{"compound": "hafnium zirconate", "space_group": "Pc", "method": "HSE06@PBE", "calculated minimum direct band gap [eV]": 6.179}
{"compound": "ZrSn3Se8", "space_group": "P-3m1", "system": "ultrathin sheet, 2 layers thick", "method": "HSE06 hybrid DFT", "E_vac − E_CBM [eV]": 5.65}
{"compound": "ScBiSb2Te6", "system": "sheet", "method": "WC", "calculated largest Eg near the Fermi energy [eV]": 0.819, "calculated energy gap between occupied and unoccupied states [eV]": 0.819}
{"compound": "tolbachite (copper dichloride)", "system": "ultrathin sheet, 1-layer", "method": "rSCAN", "net spin moment [μ_B/atom]": 0.33}
{"compound": "ZrTaIr2Si2", "space_group": "Pmn21", "method": "MACE-MPA-0 (machine-learned potential)", "E_f [eV atom⁻¹]": -0.99}
{"compound": "W2AlN", "space_group": "P63/mmc", "system": "nitrogen-site boron, 1 of 8 replaced", "method": "DFT (PBE)", "cell length a [Å]": 2.858, "lattice parameter c [Å]": 14.77, "doped-site bond distance d_avg, averaged over the 6 nearest neighbours [Å]": 2.173, "per-atom volume change ΔV/V0 [%]": 0.688}
{"compound": "BiSbSTe2", "space_group": "C2/m", "system": "ultrathin sheet, 1-layer", "method": "MACE-MPA-0+D3(BJ) (machine-learned potential)", "E_f [eV atom⁻¹]": -0.21}
{"compound": "Cd9Zn2HgS12", "space_group": "Cm", "method": "r2SCAN meta-GGA", "volume [Å³ per atom]": 24.4}